compound & space group & theory & result \\
\hline
Fe$_{3}$Pd$_{6}$Al & P2$_{1}$/m & r2SCAN meta-GGA & free-carrier plasma frequency 4.20 eV; √⟨v_F²⟩ 4.71 ×10⁵ m/s; product of electrical resistivity ρ and carrier mean free path λ 17.1 ×10⁻¹⁶ Ω m²; smallest principal plasma frequency 3.47 eV; largest principal plasma frequency 4.59 eV; ρλ product along the best axis 14.3 ×10⁻¹⁶ Ω m² \\
Sr2Rh3CuGa4 & P-4m2 & r2SCAN meta-GGA & free-carrier plasma frequency 4.34 eV; √⟨v_F²⟩ 5.23 ×10⁵ m/s; product of electrical resistivity ρ and carrier mean free path λ 14.2 ×10⁻¹⁶ Ω m²; smallest principal plasma frequency 3.20 eV; largest principal plasma frequency 4.81 eV; ρλ product along the best axis 11.5 ×10⁻¹⁶ Ω m² \\
Sc$_{2}$RhIr & Fm$\bar{3}$m & r2SCAN meta-GGA & free-carrier plasma frequency 3.71 eV; √⟨v_F²⟩ 5.66 ×10⁵ m/s; product of electrical resistivity ρ and carrier mean free path λ 21.9 ×10⁻¹⁶ Ω m² \\
Sr$_{4}$Zn$_{3}$Si$_{5}$ & P$\bar{6}$m2 & r2SCAN meta-GGA & free-carrier plasma frequency 3.36 eV; √⟨v_F²⟩ 6.04 ×10⁵ m/s; product of electrical resistivity ρ and carrier mean free path λ 29.7 ×10⁻¹⁶ Ω m²; smallest principal plasma frequency 0.39 eV; largest principal plasma frequency 4.10 eV; ρλ product along the best axis 20.1 ×10⁻¹⁶ Ω m² \\
CsRb3Na8 & P3m1 & r2SCAN meta-GGA & free-carrier plasma frequency 3.11 eV; √⟨v_F²⟩ 5.89 ×10⁵ m/s; product of electrical resistivity ρ and carrier mean free path λ 31.0 ×10⁻¹⁶ Ω m²; smallest principal plasma frequency 2.85 eV; largest principal plasma frequency 3.23 eV; ρλ product along the best axis 28.8 ×10⁻¹⁶ Ω m² \\
Ca$_{3}$Ni$_{2}$P$_{3}$ & Cmcm & r2SCAN meta-GGA & free-carrier plasma frequency 2.25 eV; √⟨v_F²⟩ 3.50 ×10⁵ m/s; product of electrical resistivity ρ and carrier mean free path λ 37.0 ×10⁻¹⁶ Ω m²; smallest principal plasma frequency 1.02 eV; largest principal plasma frequency 3.52 eV; ρλ product along the best axis 16.9 ×10⁻¹⁶ Ω m² \\
Cr$_{3}$Mn$_{3}$B$_{8}$ & Pmm2 & r2SCAN meta-GGA & free-carrier plasma frequency 3.46 eV; √⟨v_F²⟩ 3.03 ×10⁵ m/s; product of electrical resistivity ρ and carrier mean free path λ 13.5 ×10⁻¹⁶ Ω m²; smallest principal plasma frequency 2.77 eV; largest principal plasma frequency 4.04 eV; ρλ product along the best axis 9.61 ×10⁻¹⁶ Ω m² \\
V2Ni9Pt & P4/mmm & r2SCAN meta-GGA & free-carrier plasma frequency 3.24 eV; √⟨v_F²⟩ 3.02 ×10⁵ m/s; product of electrical resistivity ρ and carrier mean free path λ 15.9 ×10⁻¹⁶ Ω m²; smallest principal plasma frequency 1.80 eV; largest principal plasma frequency 3.75 eV; ρλ product along the best axis 12.0 ×10⁻¹⁶ Ω m² \\
NiPtCu & Imm2 & r2SCAN meta-GGA & free-carrier plasma frequency 5.75 eV; √⟨v_F²⟩ 4.73 ×10⁵ m/s; product of electrical resistivity ρ and carrier mean free path λ 9.25 ×10⁻¹⁶ Ω m²; smallest principal plasma frequency 5.36 eV; largest principal plasma frequency 6.30 eV; ρλ product along the best axis 7.17 ×10⁻¹⁶ Ω m² \\
SrAg$_{4}$Au$_{2}$ & Cmmm & r2SCAN meta-GGA & free-carrier plasma frequency 5.66 eV; √⟨v_F²⟩ 9.14 ×10⁵ m/s; product of electrical resistivity ρ and carrier mean free path λ 14.9 ×10⁻¹⁶ Ω m²; smallest principal plasma frequency 5.21 eV; largest principal plasma frequency 6.43 eV; ρλ product along the best axis 11.7 ×10⁻¹⁶ Ω m² \\
CaAg2Au4Al & R-3m & r2SCAN meta-GGA & free-carrier plasma frequency 5.92 eV; √⟨v_F²⟩ 10.3 ×10⁵ m/s; product of electrical resistivity ρ and carrier mean free path λ 15.0 ×10⁻¹⁶ Ω m²; smallest principal plasma frequency 4.54 eV; largest principal plasma frequency 6.50 eV; ρλ product along the best axis 12.9 ×10⁻¹⁶ Ω m² \\
Y$_{2}$IrPd & P4/mmm & r2SCAN meta-GGA & free-carrier plasma frequency 5.60 eV; √⟨v_F²⟩ 6.21 ×10⁵ m/s; product of electrical resistivity ρ and carrier mean free path λ 10.9 ×10⁻¹⁶ Ω m²; smallest principal plasma frequency 5.44 eV; largest principal plasma frequency 5.91 eV; ρλ product along the best axis 10.8 ×10⁻¹⁶ Ω m² \\